Calculations on ZrNbN2 [Pmm2] (on the lattice of TaNbN2) with DFT-PBE yield an electronic density of states near the Fermi level (within about 0.2 eV) of 0.472 states/eV per atom and a mean Fermi velocity ⟨vF⟩ of 3.654 10⁵ m/s.